{"compound": "In₂Ga₃Sn₂", "space_group": "P1̄, no. 2", "method": "DFT-r2SCAN", "Fermi-level DOS including spin-orbit effects [per eV per atom]": 0.34}
{"compound": "Ti₂Ni₃Sn₂", "space_group": "R3m, no. 160", "method": "DFT-r2SCAN", "Fermi-level DOS including spin-orbit effects [per eV per atom]": 0.49}
{"compound": "ThNb₃O₉", "space_group": "P2₁/m, no. 11", "method": "DFT-r2SCAN", "Fermi-level DOS including spin-orbit effects [per eV per atom]": 0.11}
{"compound": "ZnPtTaO₆", "space_group": "P4₂nm, no. 102", "method": "DFT-r2SCAN", "Fermi-level DOS including spin-orbit effects [per eV per atom]": 0.55, "atomization energy per atom with SOC [eV atom⁻¹]": 5.18}